First-principles data

AgPd5Al9 in R3 by HSE03+SOC (remark: doubtful: it includes the strain energy of another functional's geometry) => energy relative to the composition-weighted average of Ag2Al3 and Pd2Al3 in their P-3m1 forms -20.74 meV/atom